Simulation summary

At the r2SCAN+rVV10 level, a neutral Cu vacancy in tetragonal Be1 Cu2 Si1 Te4 (space group I-4) shows a net magnetic moment of the vacancy supercell relative to the pristine supercell of 0.00 Bohr magnetons.
At the r²SCAN level, a neutral C vacancy in trigonal C1 Mo1 V1 (space group P3m1) shows a net magnetic moment of the vacancy supercell relative to the pristine supercell of 0.00 Bohr magnetons.